Calculated properties

According to rev-vdW-DF2, BiLiO2 (space group P4/nmm) has a reflectance at 589 nm of 21.88 %, a refractive index n (λ = 589 nm) of 2.689, an extinction coefficient k at 589 nm of 0.399, a refractive index n (λ = 193 nm) of 1.871 and an extinction coefficient k at 193 nm of 1.457.

At the optB88-vdW level, palladium(II) selenide (space group R-3m) (same cell size and shape as PtSe) shows a density of states within about 0.2 eV of the Fermi energy of 0.624 states/eV per atom and a ⟨v_F⟩ of 5.712 10⁵ m/s.